DFT results

r2SCAN+rVV10 run on Zn(iPr)2 adsorbed on hydroxylated α-Al2O3(0001), with 15.3 bridging OH per nm², intact molecule, surface coverage 0.73 nm^-2 finished: d_min(Zn_ads-O_surf) = 2.15 angstrom, largest change in Zn-C bond length on adsorption = 0.067 angstrom